## FeNi₃Si₈ (Pm3̄m), partner: SrTiO3(001)
r2SCAN+rVV10 with HSE06's edges results
Φ_Bn at the SrTiO₃(001) interface (r2SCAN+rVV10, HSE06 band edges): 0.70 eV
p-type Schottky barrier height on SrTiO₃(001) (r2SCAN+rVV10 with HSE06 band edges): 2.65 eV

## InZr2SbTe2 (P-4m2), partner: SrTiO3(001)
r2SCAN+rVV10 with HSE06's edges results
Φ_Bn at the SrTiO₃(001) interface (r2SCAN+rVV10, HSE06 band edges): 1.68 eV
p-type Schottky barrier height on SrTiO₃(001) (r2SCAN+rVV10 with HSE06 band edges): 1.67 eV

## CoNi₃Si₈ (Pm3̄m)
r2SCAN+rVV10 with HSE06's edges results
Φ_Bn at the SrTiO₃(001) interface (r2SCAN+rVV10, HSE06 band edges): 0.81 eV
p-type Schottky barrier height on SrTiO₃(001) (r2SCAN+rVV10 with HSE06 band edges): 2.54 eV